PdGe12Si16P3 (space group P1)
functional: r²SCAN
mean net atomic charge of Pd from Bader analysis: -0.49 e
mean net atomic charge of Ge from Bader analysis: -0.12 e
mean net atomic charge of Si from Bader analysis: 0.27 e
mean net atomic charge of P from Bader analysis: -0.80 e